Compound  Symmetry  Theory  Remark  Result
vertical bismuth oxychloride/tin selenide heterostructure of monolayers  -  r2SCAN+rVV10  unreliable, as it has next to no gap  binding energy E_b 14.5 meV/Å²; interlayer distance 3.33 Å; interfacial dipole step ΔV -0.0527 eV
Hg0.4375Zn0.5625S0.4375Se0.5625/ZnS1−xSex (x = 0.875) heterojunction, strained to GaAs (110)  -  HSE06 with spin–orbit coupling  -  conduction band offset ΔE_c (positive if lower in Hg0.4375Zn0.5625S0.4375Se0.5625) 0.840 eV; valence band offset ΔE_v (positive if lower in ZnS0.125Se0.875) 0.216 eV; theoretical band gap E_g of Hg0.4375Zn0.5625S0.4375Se0.5625 1.28 eV; theoretical band gap E_g of ZnS0.125Se0.875 2.34 eV
In0.1875Al0.1875Ga0.625As/CdxMg1−xS (x = 0.3125) heterojunction, strained to AlAs (110)  -  HSE06 with spin–orbit coupling  this method failed a lab check: barrier for electrons  conduction band offset ΔE_c (positive if lower in In0.1875Al0.1875Ga0.625As) 0.0787 eV
orthorhombic Ca3GeO(001) deposited on cubic magnesium silicide (110)  -  r2SCAN+rVV10  -  work of separation 1.19 J/m^2; shortest distance across the interface 2.95 Å; interface dipole barrier -1.54 eV
Pnnm RuAs2(010) on Fm-3m CaF2(110)  -  r2SCAN+rVV10  -  work of separation 0.332 J/m^2; shortest distance across the interface 2.96 Å; interface dipole barrier 0.108 eV
hexagonal Ti6AlGe  P-6m2  DFT (r2SCAN)  -  r2SCAN work of adhesion to Ru(0001) 5.03 J/m^2; ratio of work of adhesion to work of cohesion for the interface with Ru(0001) (DFT-r2SCAN) 0.893
tetragonal HfSiS(001) deposited on cubic gold(111), lattice match 2  -  r2SCAN+rVV10  -  work of separation 0.863 J/m^2; shortest distance across the interface 2.50 Å; V_CPD -0.402 eV
hexagonal NaBaHg6  P-6m2  DFT (r2SCAN)  -  atomic volume 28.1 Å³/atom
cubic hafnium oxide (111)/cubic magnesium oxide (100) heterojunction  -  r2SCAN+rVV10 with HSE06 band edges  -  valence band offset ΔE_v (positive if lower in MgO) -0.775 eV; conduction band offset ΔE_c (positive if lower in MgO) -2.04 eV
orthorhombic CdP2  -  r2SCAN+rVV10  -  magnetic moment 0.00 μ_B/atom
cubic ruthenium aluminide (100) deposited on cubic titanium nitride (100)  -  r2SCAN+rVV10  -  work of separation 5.40 J/m^2; shortest distance across the interface 2.05 Å; V_CPD 1.46 eV
orthorhombic platinum dioxide (010)/cubic gallium phosphide (110) heterojunction  -  r2SCAN+rVV10 with HSE06 band edges  -  valence band offset ΔE_v (positive if lower in GaP) -0.492 eV; conduction band offset ΔE_c (positive if lower in GaP) -0.591 eV
I4/mmm TiAl3(112) on I-4 ZnGa2S4(100)  -  r2SCAN+rVV10 with HSE06 band edges  this method failed a lab check: a barrier's change between two metals on one substrate  electron injection barrier 1.45 eV; hole injection barrier 2.13 eV
cubic gold(100) deposited on orthorhombic barium titanate (100)  -  r2SCAN+rVV10 with HSE06 band edges  this method failed a lab check: a barrier's change between two metals on one substrate  electron injection barrier 0.298 eV; hole injection barrier 3.22 eV
tetragonal ditungsten boride (001) deposited on orthorhombic Sr3Sn2O7(100)  -  r2SCAN+rVV10  -  shortest distance across the interface 2.01 Å; interface dipole barrier 3.79 eV
ruthenium(11-20)/gallium selenide monolayer  -  r2SCAN+rVV10 with HSE06 band edges  the sheet didn't stay whole; this method failed a lab check: a barrier's change between two contacts, against spectra  electron injection barrier 1.00 eV; hole injection barrier 1.98 eV
rhombohedral germanium telluride (11-20) deposited on cubic barium zirconate (110)  -  r2SCAN+rVV10  -  work of separation 1.16 J/m^2; shortest distance across the interface 1.89 Å; interface dipole barrier 1.50 eV
Mg2Ir5BeB2  P4/mbm  DFT (r2SCAN)  -  density 14.15 g/cc; E_hull (compound itself excluded from the hull) -40 meV per atom; cohesive energy of the solid 6.08 eV atom⁻¹; density of states at the Fermi energy 0.35 per eV per atom
cobalt(0001)/strontium oxide (001)  -  r2SCAN+rVV10  this method failed a lab check: a work of adhesion's change between two substrates  work of separation 1.00 J/m^2; min(W_sep, 2γ_metal) 1.00 J/m^2; contact angle (CA) 127 °
rhombohedral Bi3Se4(0001) deposited on tetragonal tellurium dioxide (101)  -  r2SCAN+rVV10  this method failed a lab check: work of separation  work of separation 0.214 J/m^2
PtSeS on PtS2  -  r2SCAN+rVV10  -  binding energy E_b 14.9 meV/Å²; interlayer distance 3.30 Å; interfacial dipole step ΔV 0.0261 eV
iron(110)/calcium fluoride (111)  -  r2SCAN+rVV10  -  interfacial distance 2.34 Å
PtSe2 on PtSeTe  -  r2SCAN+rVV10 with HSE06 band edges  this method failed a lab check: barrier for holes  valence band offset ΔE_v (positive if lower in PtSe2) 0.854 eV
titanium disilicide (111) (Fddd) deposited on cubic gold(100), lattice match 2  -  r2SCAN+rVV10  -  work of separation 2.35 J/m^2; shortest distance across the interface 2.39 Å; V_CPD -0.577 eV